Calculated properties

At the PBEsol level, the band of the Si-O stretch of OH bonded to Si (mixed with the motion of the slab's own bonds; 3 modes per cell) at the reacting site after the step Hf-O-H* + ZnEt2 → Hf-O-ZnEt* + C2H6 (earlier: HfCl4 binds at O-H and loses Cl as HCl, then H2O replaces the grafted group's Cl with OH, releasing HCl (three times)) on α-cristobalite SiO2(101) with 4.9 single silanols per nm² (1.6 nm² cell) (remark: such values missed their lab check in r2SCAN+rVV10; another conformer than in r2SCAN+rVV10; the product may have lower forms) shows an intensity-weighted harmonic frequency ΣI_iω_i/ΣI_i of 942 cm-1.